First-principles data

Task: estimate the CCSD(T)//ωB97X-D3(BJ) result for the gas-phase dissociative electron attachment e⁻ + Sn(nBu)Cl2 → SnCl2 + nBu⁻ (remark: not checked against measurements).
Answer: thermochemical threshold energy at 0 K 0.89 eV

Task: estimate the r2SCAN meta-GGA result for the recoil ejection of ZnF from the surface of wz-ZnO(101̄0) surface, modified from bare by replacing O with 2 F (0.7 nm⁻²) (kick along the outward normal to the group ZnF as a whole with ligands that it shared with its neighbours, which has 2 Zn-O, 1 Zn-F and 1 F-Zn bonds to the surface and whose Zn lies 1.36 Å below the highest atom, 1.34 nm² cell at 0 K).
Answer: mean Bader charge of the F bonded to it (before the kick) -0.78 e, mean Bader charge of the O bonded to it (before the kick) -1.26 e and mean Bader charge of the Zn bonded to it (before the kick) 1.32 e

Q: What does r²SCAN with semicore states give for an O atom (bonded to 3 Ga at 1.86 to 1.92 Å) in amorphous gallium zinc oxide with an atomic Ga:Zn ratio of 5:1 (defect-free, quenched sample 7) (remark: such values missed their lab check; a learned potential made the glass)?
A: The quadrupole coupling C_Q of ¹⁷O is 5.09 MHz.

Q: What does HSE06 hybrid DFT give for an interstitial Rh atom in beta-Si₃N₄ (charge +1, spin 1, about S6 symmetry, nucleus: Si with 4 N at 1.72 to 1.76 Å, 3.47 Å from the atom with the most spin, mean of 6 alike) (remark: the isotropic part lacks core polarization)?
A: The isotropic ²⁹Si hyperfine coupling a is 1.63 MHz and the axial ²⁹Si hyperfine coupling b (A∥ = a + 2b) is -0.31 MHz.